Q: What does ωB97M-V/C-PCM//B3LYP-D4 give for the aqueous cleavage of the Si-O bond of Si(OH)2F-OSiH3 (a cluster model of SiO2) by water (3 further explicit waters, in pure water, associative path) (remark: this method missed its lab check; the change with temperature is unreliable)?
A: The log10 of the Eyring rate constant per bond (s⁻¹) in pure water at 80 °C is 3.3 and the log10 of the Eyring rate constant per bond (s⁻¹) in pure water at 160 °C is 3.4.

Q: What does r2SCAN-D4//ωB97X-D3(BJ) give for H⁺ fragment ion production via e⁻ + WH2Cl3 → WHCl3 + H⁺ + 2e⁻ in the gas phase (remark: not checked against measurements; a structure keeps a stray imaginary mode)?
A: The 0 K thermochemical threshold energy is 15.82 eV.

Q: What does r2SCAN+rVV10 give for RuO4 adsorbed on model ruthenium native oxide, disordered RuO2 on Ru(0001), OH density 3.8 per nm² (slab cell with a surface area of 1.57 nm²) (remark: a structure isn't fully relaxed; includes a rearrangement of the surface; its electronic state is in doubt; one patch of a glass that a learned potential made)?
A: The d(O_ads–Ru_surf), shortest is 1.90 Å, the d(Ru_ads–O_surf), shortest is 2.00 Å, the d(O_ads–H_surf), shortest is 2.14 Å, the max. Δd/d0 of the molecule's Ru-O bonds on adsorption is 11 % and the Bader net charge of the adsorbate is -0.79 e.

Task: estimate the r2SCAN+rVV10 result for the reaction GeH3* → GeH2* + H* (decomposition of an adsorbed fragment; the group's H moves to a surface Si atom that is three or more bonds from its site, and its Ge atom bonds to a surface Si atom that is two bonds from its site) at the two atoms of one dimer (Ge-GeH3 and Ge-H) on otherwise clean silicon (001)-(2×1) surface (lateral cell area of 2.36 nm²) (remark: not checked against measurements; a bare dimer is flat rather than buckled in some state).
Answer: reaction energy -0.88 eV and reaction energy for forming the product at the most favourable site found -1.07 eV

Task: estimate the DFT-r2SCAN result for BaPdSn3 in #107 (r2SCAN-relaxed structure).
Answer: ballistic conductance per unit area across the (001) plane 0.300 ×10¹⁵ S/m², ballistic conductance per unit area across the (100) plane 0.402 ×10¹⁵ S/m², ballistic conductance per unit area across the (110) plane 0.397 ×10¹⁵ S/m², ballistic conductance per unit area across the (101) plane 0.398 ×10¹⁵ S/m² and ballistic conductance per unit area across the (111) plane 0.395 ×10¹⁵ S/m²

Q: What does LC-ωPBE give for a silicon dangling bond back-bonded to one oxygen and two germanium atoms near the interface of HfO2/SiO2 on Si0.75Ge0.25(001) biaxially strained to match silicon (0.4 Å into the Si0.75Ge0.25 from interface 4, the lower (001) face of Si0.75Ge0.25 against SiO2, total charge 0, reaction: Si• + NH3 → Si-NH2 + H) (remark: one path at one site in one model; the bonds that change differ from those named; the end was held apart, and is no minimum; the released atom ends up bonded, not free; a doubtful saddle; no saddle lies above both ends; not checked against measurements)?
A: The ETS − EFS is 0.00 eV.

Q: What does scalar-relativistic r2SCAN give for a homonuclear pair of neutral platinum atoms in isolation (most stable electronic state found, E = 0 for the dissociated atoms) (remark: not checked against measurements)?
A: The two-body interaction energy at 1 Å separation is 328.3 eV and the two-body interaction energy at 1.1 Å separation is 202.6 eV.

Task: estimate the ωB97X-D3(BJ) result for gaseous Ge(OH)(dmap)⁻ (doublet, rearranged, anion of: (1-dimethylamino-2-propoxo)(hydroxo)germanium) (remark: the ion is at best metastable).
Answer: minimum Ge-O distance 1.871 Å and d(Ge–N) 4.386 Å

Task: estimate the r2SCAN molecular dynamics result for one impact of a neutral 25 eV H atom on clean (100) surface of silicon with buckled dimers in a p(2×2) arrangement (θi = 0° from the normal, aim point 0.1 Å off the topmost Si, impact parameter b = 0.10 Å (top Si) and 1.82 Å (Si, 1.4 Å deep), T_slab = 0 K, depth = 0 at the topmost host atom, positive downward) (remark: the pseudopotentials make the closest collision's repulsion too low; one trajectory, not a mean).
Answer: increase in potential energy at t = 5.4 fs -2.80 eV, increase in potential energy at t = 6.4 fs -1.28 eV, increase in potential energy at t = 7.3 fs -0.18 eV, increase in potential energy at t = 49.8 fs 1.48 eV and increase in potential energy at t = 91.8 fs 2.08 eV

Q: What does PBEsol on r2SCAN geometries give for W migration by the vacancy mechanism in Ti5Si3 in P63/mcm (on Ti's site, paired with a vacancy of Ti) (remark: not checked against measurements)?
A: The impurity–vacancy binding energy (positive if attractive) is 0.05 eV.

Task: estimate the RPBE on rescaled r2SCAN geometries result for S trapped at a vacancy of Ti in TiAl in P4/mmm (S next to 4 Ti and 8 Al, including the vacancy's formation, S taken from S2 gas, removed Ti referred to the pure element) (remark: not checked against measurements; run without spin, though r2SCAN would give the crystal moments).
Answer: solution energy without ZPE correction -0.16 eV and dissolution energy with r2SCAN zero-point correction -0.14 eV

Q: What does DFT-PBEsol give for InSb in #216 (under uniaxial tension along [110], all other stress components relaxed)?
A: The true stress σ at a tensile strain of 1% is 0.55 GPa, the true stress σ at a tensile strain of 2.5% is 1.36 GPa, the true stress σ at a tensile strain of 5% is 2.54 GPa, the true stress σ at a tensile strain of 7.5% is 3.57 GPa, the true stress σ at a tensile strain of 10% is 4.44 GPa and the true stress σ at a tensile strain of 12.5% is 5.18 GPa.